Task: estimate the PBEsol ΔSCF on r2SCAN+rVV10 geometries result for a surface Al atom (bonded to 3 O, and to C of the adsorbate; 0.6 Å above the adsorbate-free surface's top heavy atom) beside reacted AlHMe2 (split into CH3Al (on O), H (on Al) and CH3 (on Al)) on bare α-Al2O3(0001) (coverage 0.73 per nm²) (remark: its lab check passed, but had no case like this; other products may be lower).
Answer: ΔE$_{B}$(Al 2p3/2) relative to the substrate line -0.97 eV